DFT results

When Ti₆C [Cmmm] is calculated with HSE12, the calculated band gap is 0.00 eV. When NiSe2 [P-3m1] (-1.2% biaxial strain in the (0001) plane) is calculated with HSE06+D3(BJ) (remark: without LO-TO splitting), the maximum zone-center phonon frequency (no LO-TO splitting) is 308 cm^-1. We ran WC on TiSi₂C₃ [P3m1] (at 15 GPa) and found that its calculated band gap is 1.18 eV. When Ga₂SiSe [I-42d] is calculated with SevenNet-l3i5 (machine-learned potential), the elastic tensor component C44 is 20.00 GPa, the ν_VRH is 0.358, the longitudinal wave velocity of the polycrystalline aggregate is 4.564 km s⁻¹, the transverse sound velocity v_t of the polycrystalline aggregate is 2.145 km s⁻¹ and the Debye characteristic temperature from elastic data is 246.8 K. When Hg2SeTe [P3m1] (+0.75% uniaxial strain along [1-100]) is calculated with PET-OMAD-S (machine-learned potential) (remark: without LO-TO splitting), the maximum zone-center phonon frequency (no LO-TO splitting) is 168 cm^-1. When ordered Hf₀.₂₅Ti₀.₇₅N [I4/mmm] is calculated with DFT-r2SCAN, the density of electronic states g(E) within roughly 0.2 eV on either side of the Fermi level is 0.409 states/eV per atom. When YPdGe₂ [R-3m] is calculated with MACE-MPA-0 (machine-learned potential), the B_0 is 106 GPa. We ran DFT-PBEsol on Ga4CO4 [I-4] and found that its average electron effective mass is 0.24 m_0. When MgNi [P4/mmm] is calculated with PET-OMat-S (machine-learned potential) (remark: doubtful: it relaxed to a cell whose proportions differ from the given one's by over 8%), the cell volume per atom is 14.0 Å³ per atom. When Sc2MnFeAu8 [I4/mmm] is calculated with DFT-r2SCAN, the calculated density is 14.10 g/cm3, the average nearest-neighbor distance is 2.808 Å, the lattice parameter along the a axis is 4.908 Å, the lattice constant c is 17.38 Å, the average distance from Mn to its 10 nearest neighbors is 2.829 Å and the average distance from Fe to its 10 nearest neighbors is 2.819 Å. We ran PET-OMat-S (machine-learned potential) on Ti₂NbW₃N₆ [R3] and found that its cell volume per atom is 10.2 Å³ per atom. When CO [P2₁3] is calculated with vdW-DF3-opt2, the calculated smallest valence-to-conduction band gap at the same k-point is 5.764 eV. We ran v2-sregTM on Sr2LaTaO6 [C2/m] and found that its orientationally averaged effective hole mass (harmonic average) is 3.249 m_0. When MoOBr₂I₂ [C2/m] (+1.5% biaxial strain in the (001) plane) is calculated with PBEsol+DMFT, the highest long-lived on-site d-electron moment in the paramagnetic (PM) phase is 0.156 μ_B, the highest instantaneous on-site magnetic moment of the d electrons is 1.726 μ_B and the quasiparticle mass enhancement is 1.089. We ran r2SCAN+SOC on ScSnTe [P4/nmm] and found that its formation energy per atom is -0.87 eV/atom. We ran optB88-vdW on TaTiSi2 [Amm2] and found that its calculated band gap is 0.00 eV.